DFT results

decomposition of surface-bound CH₃CH(CH₃)OH to surface-bound CH₃CH(CH₃)O and hydrogen adatom on Co(0001)
functional: r2SCAN+rVV10//rev-vdW-DF2
remark: not checked against measurements
ΔE of reaction with adsorbates at infinite separation: -1.15 eV

the gas-phase ligand exchange MoH2Cl2 + BH3 → MoH3Cl + BH2Cl
functional: ωB97X-D3(BJ)
Mo–Cl bond distance (reacting bond, first reactant): 2.23 angstrom
Mayer's bond order for the reacting molybdenum-chlorine bond in the first-listed reactant: 1.09
Hirshfeld partial charge on the Mo atom of the first reactant: 0.56 e
length of the reacting B–H bond in the second reactant: 1.20 angstrom
Mayer bond order in reactant 2 of the B–H bond involved in the reaction: 0.98
q_Hirshfeld(B) in reactant 2: 0.18 e

dimer-reconstructed Ge(100)-(2×1) surface with each dimer atom capped by one H, etch step I(g) → I (on its neighbour Ge), with the surface's Ge-Ge (the named bond) parted, and Ge-H formed (the first reaction of I• near the Ge-Ge dimer bond of (*Ge)2(*GeH)GeI), A = 1.28 nm² per surface cell
functional: HSE06-D3(BJ)//r2SCAN+rVV10
remark: this method missed its lab check on barriers; a barrierless path may exist; another bond may react more easily; its electronic state is in doubt; semilocal DFT tends to lower or remove radicals' barriers
forward activation barrier starting from the adsorbed reactant: 0.01 eV
reverse activation barrier, E_a,rev: 0.42 eV

monoclinic ZrO2 in P21/c, Sr on Zr's site, net spin 2 μB at charge +2 and 1 μB at charge +1, in a metastable form at charge +1
functional: HISS
remark: the same atoms are lower as another defect; from an extrapolated curve; such barriers missed their lab check, and real ones can be far lower
Marcus barrier for electron capture in charge state +2: 2.43 eV

amorphous InGaZnO4 of low density (5.24 g/cm³), H atom (neighbours Ga at 1.67 Å (which has 3 O), Ga at 1.90 Å (2 O); nearest O at 2.66 and 2.75 Å) at an O vacancy holding one H (charge 0; as H on metal; the missing O was bonded to 2 Ga and 1 Zn; nearest metals Ga at 2.1 Å, Ga at 2.5 Å, Zn at 2.7 Å, Ga at 3.4 Å and In at 3.4 Å)
functional: HSE06 on r2SCAN geometries
remark: not checked against measurements; a learned potential made the glass; this form is never the stable one in HSE06
¹H Fermi contact hyperfine coupling: 44.5 MHz
smallest-magnitude eigenvalue of the ¹H hyperfine matrix: 36.6 MHz
¹H HFCC (intermediate-magnitude principal component): 38.1 MHz
A_max(¹H) (hyperfine principal value of largest magnitude): 58.9 MHz

zinc-blende aluminium arsenide in F4̄3m, Be–H defect pair (Be_Al–Hᵢ), charge 0, C3v symmetry, local vibrational mode: the 2nd highest of 5, 2-fold degenerate
functional: r²SCAN
harmonic frequency: 540 1/cm
harmonic frequency calculated in the 64-atom host supercell with one k-point: 553 1/cm
harmonic vibrational frequency of the deuterated defect (H → D): 536 1/cm

amorphous HfO2 on amorphous InGaZnO4, O atom (bonded to 1 In at 2.07 Å, 1 Hf at 2.07 Å and 2 Zn at 2.18 to 2.25 Å; bonded to the added Hf; 2.5 Å into the amorphous InGaZnO4 from the interface) at Hf on Ga's site with added H (charge +2; 2.3 Å into the amorphous InGaZnO4 from the interface) in a stack
functional: r2SCAN ΔSCF on HSE06 geometries
remark: atoms' shifts narrowly missed their lab check; one small model of the interface; includes a wider rearrangement of the stack
O 1s binding energy shift with respect to the same atom without the defect: 0.79 eV

low-cristobalite SiO₂(101) (single-silanol coverage: 4.9 nm⁻²), band of the bend of OH bonded to Si (mixed with the Si-O stretch of OH bonded to Si; the higher in wavenumber of 2 such; 2 modes per cell) at the reacting site after the step Hf-O-H* + HfCl4 → Hf-O-HfCl3* + HCl (earlier: HfCl4 binds at O-H and loses Cl as HCl, then H2O replaces the grafted group's Cl with OH, releasing HCl (three times)), A_cell = 1.6 nm²
functional: GGA-PBEsol
remark: such values missed their lab check in r2SCAN+rVV10; the product may have lower forms
intensity-weighted ⟨ν̃_harm⟩: 926 1/cm